| Crystal | Case | Method | Remark | Mean optical permittivity |
|---|---|---|---|---|
| tetragonal (P42/nmc) HfO2 with Ba on 3.12% of the cation sites and compensating vacancies on 1.56% of the O sites | stress-free, one quasi-random Hf31BaO63 cell | DFT-PBEsol | not checked against measurements; the tetragonal cell is distorted, and is tetragonal only on average | 5.15 |
| polar orthorhombic (Pca21) ZrO2 with Ce on 12.5% of the cation sites, with the dopants clustered on neighbouring sites | stress-free, Zr28Ce4O64 cell | r2SCAN+rVV10 | not checked against measurements | 5.30 |
| Pca21-phase HfO2 in which Zr fills adjacent cation planes normal to a in turn, on 75% of the cation sites | fully relaxed Zr24Hf8O64 supercell | hybrid DFT (HSE06) | not checked against measurements | 4.62 |
| polar orthorhombic ZrO2 (space group Pca2_1) with 3.12% of the cations replaced by Y and 3.12% by Nb | no applied stress, one SQS realization with cell contents Zr30YNbO64 | DFT (LDA) | not checked against measurements | 5.52 |